Computed values

compound & system & functional & length of the new F-W bond in the product [Å] & length of the new S-O bond in the product [Å] \\
\hline
clean m-WO$_3$(001) & ligand transfer O* + SF4 → O-SF3* + F*, which hands F to a top W atom (originally bonded to 5 O), 1.08 nm² surface cell & r2SCAN+rVV10 & 1.93 & 1.83 \\